Simulation summary

compound & system & method & remark & minimum B-O distance from the solute [Å] & Bader charge of the boron solute [e] & V$_{Voronoi}$ of the B solute [Å^3] \\
\hline
interfacial B in the Rh(111)/SiO$_2$(0001) coincidence interface (crystalline SiO$_2$, α-quartz structure, O-terminated) & most energetically favourable site, 1 impurity atom per 0.81 nm², cell matching 13:4, misorientation 13.9°, strain on SiO$_2$ -1.5%/-1.5% & r2SCAN & an idealized interface, with no sites tried inside the SiO2 & 1.35 & 1.86 & 9.8 \\